With r2SCAN+rVV10, we obtain for an Al atom (bonded to O and 2 C, and to 2 W of the surface) of intact adsorbed AlMe2(OiPr) on clean (110) surface of tungsten (coverage 0.88 per nm²) (remark: at best metastable, as a reacted form is lower) a bond length Al-O of 1.84 Å, a shortest bond length Al-C of 1.96 Å, a longest bond length Al-C of 2.04 Å, a shortest bond length Al-W (to the surface) of 2.77 Å, a longest bond length Al-W (to the surface) of 2.79 Å and a height above the adsorbate-free surface's top heavy atom of 2.3 Å.

Calculations on the Al–F complex (AlSc–FO) in cubic Sc<sub>2</sub>O<sub>3</sub> (charge +1, C1 symmetry) with RPBE at r2SCAN's lattice yield a bond length Al-O (the shortest at the defect) of 1.871 Å and a mean distance from F to 2 Sc neighbours (for the defect's F) of 2.220 Å.